DFT results

With PBEsol+SOC, we obtain for Cu4FeSi2S7 in C2 (remark: not the ground state) a largest on-site spin moment of 3.168 Bohr magnetons and a largest single-atom μ_orb (magnitude) of 0.116 Bohr magnetons. With HSE06, we obtain for CsInVCl6 in P312 (spins parallel) a largest on-site spin moment of 2.616 Bohr magnetons. With r²SCAN0, we obtain for ScCuF6 in R-3m a largest on-site spin moment of 1.278 Bohr magnetons. With LDA, we obtain for Fe3N8 in R-3m (120° spin structure) a largest on-site spin moment of 0.960 Bohr magnetons and a total energy with respect to the ferromagnetically initialised state of 52.43 meV per Fe atom.